DFT results

Si0.5Ge0.5(100)-(2×1), with one H on each dimer atom, then modified (H replaced by Cl: 1.6 per nm²), recoil ejection of SiCl from the surface, kick along the outward normal to the group SiCl as a whole, which has 3 Si-Ge bonds to the surface and whose Si lies 1.94 Å below the highest atom, 1.22 nm² cell at 0 K, one trajectory after a recoil of 8.05 eV by r2SCAN molecular dynamics -> potential energy gained by the system at time 128.97 fs 6.37 eV, potential energy gained by the system at time 166.37 fs 6.50 eV
half-monolayer O on Mo(110), (2×1) structure with O in threefold-coordinated hollow sites, one impact of a neutral 50 eV Ar atom, θ = 0°, impact point 0.1 Å from the topmost atom, O, trajectory 0.10 Å from O sitting 1.1 Å above the top and 1.65 Å from top-level Mo, T = 0 K, depth measured downward from the host's top atom, negative above it by r2SCAN molecular dynamics (remark: one trajectory, not a mean) -> potential energy gained by the system at time 0.8 fs -0.01 eV, potential energy gained by the system at time 5 fs 0.13 eV, potential energy gained by the system at time 9.2 fs 1.75 eV, potential energy gained by the system at time 13.6 fs 9.69 eV, potential energy gained by the system at time 17.7 fs 19.90 eV, potential energy gained by the system at time 20 fs 21.37 eV
clean (110)-oriented tungsten surface, one impact of a neutral 75 eV Ar atom, normal incidence, impact parameters 0.87 Å to top-layer W and 0.84 Å to W at depth 2.1 Å, slab at 0 K, depth measured from the topmost host atom, positive inward by r2SCAN molecular dynamics (remark: one trajectory, not a mean) -> potential energy gained by the system at time 19.4 fs 39.91 eV, potential energy gained by the system at time 23.3 fs 18.54 eV, potential energy gained by the system at time 36.4 fs 24.77 eV, potential energy gained by the system at time 49.6 fs 17.94 eV, potential energy gained by the system at time 61.5 fs 23.16 eV, potential energy gained by the system at time 73.3 fs 24.00 eV
Ru(0001), with a full layer of H in fcc hollows, recoil ejection of RuH from the surface, outward-normal kick to the whole RuH group incl. shared ligands, 9 Ru-Ru, 2 Ru-H and 2 H-Ru bonds to the surface, Ru 1.04 Å below the highest atom, 1.01 nm² cell, 0 K, single trajectory at 8.631 eV recoil by r2SCAN molecular dynamics -> potential energy gained by the system at time 140.86 fs 7.74 eV, potential energy gained by the system at time 187.72 fs 7.83 eV
restructured bare β-Si3N4(0001) surface, one impact of a neutral 25 eV Cl atom, θ = 0° from the surface normal, impact parameter b = 1.78 Å (N, depth 0.8 Å) and 0.46 Å (Si, depth 1.9 Å), T_slab = 0 K, depth = 0 at the topmost host atom, negative above by r2SCAN molecular dynamics (remark: one trajectory, not a mean) -> potential energy gained by the system at time 0.8 fs -0.37 eV, potential energy gained by the system at time 6.1 fs -0.63 eV, potential energy gained by the system at time 11.4 fs -0.74 eV, potential energy gained by the system at time 16.8 fs 0.87 eV, potential energy gained by the system at time 22.8 fs 9.82 eV, potential energy gained by the system at time 25 fs 13.72 eV
bare Si(100), with buckled dimers (p(2×2)), one impact of a neutral 25 eV F atom, incident along the normal, aimed at a point 0.1 Å from the highest Si atom, on a line that passes 0.10 Å from Si at the top and 1.82 Å from Si 1.4 Å below the top, slab at 0 K, depths below the host's highest atom, negative above it by r2SCAN molecular dynamics (remark: the pseudopotentials make the closest collision's repulsion too low; one trajectory, not a mean) -> potential energy gained by the system at time 80.1 fs 14.14 eV, potential energy gained by the system at time 330.5 fs 14.30 eV
aminated monoclinic HfO2(001), with 3.8 bridging NH2 and 3.8 bridging OH per nm², then modified (added HF: 0.9 per nm²), recoil ejection of Hf(NH3) from the surface, kick along the outward normal to the group Hf(NH3) as a whole, which has 5 Hf-O and 1 Hf-F bonds to the surface and whose Hf lies 2.72 Å below the highest atom, 1.06 nm² cell at 0 K, one trajectory after a recoil of 19.27 eV by r2SCAN molecular dynamics (remark: may be off, as the trajectory didn't conserve energy well) -> potential energy gained by the system at time 412.73 fs 13.42 eV, potential energy gained by the system at time 442.15 fs 12.52 eV